{"compound": "β-Si3N4(0001) slab with 6.0 NH2 and 6.0 NH surface sites per nm²", "system": "reaction N-SiH2(NEt2)* + NH2 → N-SiH2(NEtCHMe)* + NH3 (hydrogen abstraction by a radical; following N-H* + SiH2(NEt2)2 → N-SiH2(NEt2)* + HNEt2; the grafted Si is bonded to one NH of the surface), computational cell spanning 1.50 nm^2", "method": "r²SCAN+rVV10", "highest occupied level of the slab (after the step, with any gaseous product gone, relative to vacuum) [eV]": -3.14, "lowest unoccupied level of the slab (after the step, with any gaseous product gone, relative to vacuum) [eV]": -0.94, "change in the cell's outward dipole (after the step, with any gaseous product gone, from the surface before the step) [e Å]": -0.14}
{"compound": "OH-terminated α-cristobalite SiO2(101) with 4.9 OH nm⁻² as single silanols", "system": "reaction Y-O-H* + Zr(NMe2)4 → Y-O-Zr(NMe2)3* + HNMe2 (next cycle's ligand exchange; following O-H* + YCp3 → O-Y(C5H5)2* + CpH and then O-Y(C5H5)2* + H2O → O-Y(C5H5)(OH)* + CpH and then O-Y(C5H5)(OH)* + H2O → O-Y(OH)2* + CpH; the grafted Y is bonded to three O and one OH of the surface), computational cell spanning 1.63 nm^2", "method": "r²SCAN+rVV10", "remark": "a surface group had already gained or lost an atom, unlike in the equation; the starting fragment isn't quite the equation's", "highest occupied level of the slab (after the step, with any gaseous product gone, relative to vacuum) [eV]": -4.94, "lowest unoccupied level of the slab (after the step, with any gaseous product gone, relative to vacuum) [eV]": -0.96, "change in the cell's outward dipole (after the step, with any gaseous product gone, from the surface before the step) [e Å]": 0.27}